Calculated properties

rev-vdW-DF2 gives an adlayer of TiCp on Si-terminated TiSi(210) (axes b < c < a) (periodic surface cell of 0.97 square nanometres) a work function (1.0 per nm²) of 3.97 eV, a mean Bader charge per adsorbate (1.0 per nm²) of 0.54 e, a work function (2.1 per nm²) of 3.52 eV, a mean Bader charge per adsorbate (2.1 per nm²) of 0.40 e, a work function (4.1 per nm²) of 3.28 eV and a mean Bader charge per adsorbate (4.1 per nm²) of 0.24 e.
LAK on r2SCAN geometries gives a Ga atom (neighbours O at 1.81, 1.84 and 1.86 Å; nearest metal Zn at 2.88 Å; 1.84 Å from the defect) with the most spin in its sphere at an O vacancy (charge +1; the missing O was bonded to 1 Ga and 3 Zn; nearest metals Ga at 1.8 Å, Zn at 1.9 Å, Zn at 2.4 Å, Zn at 2.4 Å and Zn at 3.3 Å) in amorphous indium gallium zinc oxide with an atomic ratio of In:Ga:Zn = 2:1:3 (remark: a learned potential made the glass; it may ionize in a larger cell; this form is never the stable one in HSE06) a net s spin on the atom (in its PAW sphere) of 0.049 electrons, a net p spin on the atom (in its PAW sphere) of 0.072 electrons and a net d spin on the atom (in its PAW sphere) of 0.012 electrons.
r2SCAN+rVV10 predicts that Si(111), with one H on each top Si atom, after adsorbing 6.9 H per nm² (1.15 nm² cell) (remark: a rebuilt layer, which a real surface needn't reach) has a mean Bader charge (added H bonded to 1 Si) of -0.68 e and a mean H-Si bond length (added H bonded to 1 Si) of 1.485 Å.
LDA on r2SCAN+rVV10 geometries gives a substrate-free HfO2 film 6 cation layers thick, cut parallel to the (001) plane of the tetragonal P42/nmc crystal (planes indexed using lattice constants 3.6, 3.6, 5.2 Å, after adsorption of 1 HF on each face of the 25 Å² cell) (remark: not checked against measurements; the film left that phase as it relaxed, and what it became depends on the search; sensitive to the arrangement of H) a magnitude of the difference between its faces' vacuum levels of 0.19 eV.
LAK on r2SCAN geometries gives an O atom (bonded to 1 In, 2 Ga and 1 Zn at 1.91 to 2.15 Å) in a-InGaZnO4 (cooling rate 270 K/ps) (melt-quench model no. 6, without defects) (remark: such values missed their lab check; a learned potential made the glass) a quadrupole coupling C_Q of ¹⁷O of -2.49 MHz.
rev-vdW-DF2//r2SCAN+rVV10 predicts that the reaction HBr(g) → Br(surface) + 1/2 H2(g) on initially bare Ir(111), after adsorbing 5.2 Br per nm² (0.76 nm² cell) (remark: r2SCAN+rVV10 missed its lab check) has a mean reaction energy (from zero up to this coverage) of -1.26 eV.
harmonic transition-state theory on optB88-vdW//rev-vdW-DF2 gives the reaction CH3CH2CH2CH* → CH3CH2CH2C* + H* on Si-terminated NbSi2(10-12) (remark: the same calculation in rev-vdW-DF2 missed its lab check on barriers) a log10 of the forward rate constant in s⁻¹ (200 °C) of 8.3, a log10 of the forward rate constant in s⁻¹ (300 °C) of 9.1, a log10 of the forward rate constant in s⁻¹ (400 °C) of 9.7 and a log10 of the backward rate constant in s⁻¹ (300 °C, per site at unit coverages) of 6.3.
r2SCAN+rVV10 predicts that a neutral P atom on Si's site in H-saturated 4H-SiC(0001) (0.98 nm² simulation cell) has a Bader charge of the P atom (in the top atomic layer) of 2.60 e, a Bader charge of the P atom (in the third atomic layer) of 2.58 e, a Bader charge of the P atom (in the fifth atomic layer) of 2.46 e and a Bader charge of the P atom (in the top atomic layer, without that site's H) of 1.29 e.
r²SCAN gives an atom of sulfur replacing aluminum at the coincidence interface joining the (111) face of Al3Sc to the (0001) face of ruthenium (A = 0.87 nm² per solute, coincidence lattice of 3:13 surface meshes, azimuthal rotation 16.1°, Ru strained by 2.7% and 2.7%) (remark: this method missed its lab check; an idealized interface, with no sites tried inside the Ru; the two sides sheared, so it depends on the coverage; the conductor would break within itself first) a Rice-Wang change in the work of separation per solute atom (negative if embrittling) (solute on the Ru fracture surface) of -1.41 eV and a change in the work of separation per area (solute on the Ru fracture surface) of -0.26 J/m².
HSE06 gives a normal As–As bond in the vicinity of the In0.5Ga0.5As(001)/Al2O3 interface (In0.5Ga0.5As with As termination) (1.2 Å into the In0.5Ga0.5As from interface 2, the lower As-terminated (001) face of In0.5Ga0.5As against Al2O3, total charge 0, reaction: As-As + H2O → As-OH + H-As) (remark: one path at one site in one model; an end point may not be fully relaxed; the end is hardly a minimum; not checked against measurements) an energy of the final state relative to the neutral site alone and H2O in the gas of 0.68 eV.
B2GP-PLYP-D3(BJ)//ωB97X-D3(BJ) gives the gas-phase dissociation PH2(NMe2) → PH2 + NMe2 (remark: not checked against measurements) a bond dissociation energy at 0 K of 2.76 eV.
ωB97M-V//ωB97X-D3(BJ) predicts that the gas-phase dissociation AlMe2(dmae)⁺ → AlMe(dmae) + CH3⁺ (dmae: 2-dimethylaminoethoxo) (remark: not checked against measurements) has a dissociation energy at 0 K of 5.56 eV.
r²SCAN predicts that oxygen-site boron in alpha-Al2O3 has a unpaired electrons (charge +5) of 0.0, a unpaired electrons (charge +3) of 0.0, a unpaired electrons (charge +2) of 1, a unpaired electrons (charge +1) of 0.0, a unpaired electrons (charge 0) of 1 and a unpaired electrons (charge -1) of 0.0.
r2SCAN-D4//ωB97X-D3(BJ) gives the FeCl(CO)3⁻ + Cl dissociation channel of electron attachment to an isolated FeCl2(CO)3 molecule (remark: not checked against measurements; a ground state's spin is unsure) a thermochemical threshold energy at 0 K of -1.05 eV.
HSE06 predicts that the (112)[1-10] symmetrical tilt grain boundary in SnO2 with the rutile structure (remark: not checked against measurements) has a grain boundary energy of 1.488 J/m².
PBE0-D3(BJ)//ωB97X-D3(BJ) gives the gas-phase ion-pair formation e⁻ + Ir(MeCp)(CO) → Ir(CO)⁺ + MeCp⁻ + e⁻ (remark: not checked against measurements; a ground state's spin is unsure) a thermochemical threshold energy at 0 K of 10.22 eV.